At the vdW-DF-cx level, the (001) surface of ZrGeO4 (I41/a) (10.5 Å film) (remark: doubtful: it includes the strain energy of another functional's geometry) shows an E$_{surf}$ of 1.37 J/m².
According to SevenNet-0 (machine-learned potential), phenacite-type Ge$_3$N$_4$ has a volume of 12.7 Å3/atom.
According to DFT (PBEsol), HfSi2N4 (P21/m) has a heat of formation of -1.19 eV/atom.
At the DFT (PBE) level, Be$_2$Ta (#227) shows a mean density of states in a window of roughly ±0.4 eV centred on E$_F$ of 0.649 states/eV per atom.
At the r2SCAN meta-GGA level, the (100) surface of Au9HgSn2 (C2) (8.7 Å film) shows an E$_{surf}$ of 0.49 J/m².
At the HSE06 hybrid DFT level, the (11$\bar{2}$0) facet of wurtzite GaAs (d$_{slab}$ = 8.0 Å) shows a calculated band-gap energy of 2.06 eV. In the lab, GaAs (phase not stated) shows a band gap of 1.43 eV (low-temperature grown).
At the GLLB-SC level, the (11$\bar{2}$0) facet of CdZnTe$_2$ (#156) (d$_{slab}$ = 6.8 Å) shows a calculated smallest direct gap of 3.177 eV.
According to DFT (PBE), a (001) film of WSi2 (about 12 Å thick, with Ge for the outermost Si) has a calculated band-gap energy of 0.00 eV.
According to PBE+D3(BJ), the (0 1 0) facet of BiSeI (#62) (d$_{slab}$ = 6.3 Å) has an E$_{vac}$ − E$_{VBM}$ of 5.51 eV. When BiSeI (Pnma) is measured, the ionisation energy is 6.3 eV (approximate; BiOI contamination observed on sample surface).
At the r²SCAN+rVV10 level, an ultrathin sheet of PtSnMoSe$_6$ (#146) (1 monolayer) (remark: doubtful: it includes the strain energy of another functional's geometry) shows a heat of formation of -0.29 eV/atom.
At the PET-OMAD-S (machine-learned potential) level, the (11$\bar{2}$0) facet of InAlN$_2$ (#156) (d$_{slab}$ = 4.9 Å) shows an E$_{surf}$ of 1.62 J/m².
At the DFT (PBE) level, MnS2 (Fd-3m) (remark: doubtful: the average over energy may be far from the value at the Fermi level itself, and can even change the other way) shows a spin polarisation in the vicinity of the Fermi level of -10.18 %.